crystal & space group & method & density of states within about 0.2 eV of the Fermi level [states/eV per atom] \\
\hline
IrCuAl$_{2}$ & Cmme, #67 & rMS-RPBEl & 0.080 \\